Calculated properties

Al₂Ga₃InN₆ in #8 | PET-OMat-S (machine-learned potential) | lowest optical phonon at the zone centre (negative if imaginary): 96.32 cm⁻¹
Ga₂TeSe in #160, ε_[11̄00] = +0.75%, uniaxial | PBE+D3(BJ) | energy relative to the unstrained cell: 0.334 meV/atom | uniaxial stress, positive in tension: 0.524 GPa
Au₃RbS₂ in #12 | PBE | electron effective mass: 0.37 m_e
Fe₂LaBaO₆ in #225 | WC | magnetic moment: 0.7 μB/atom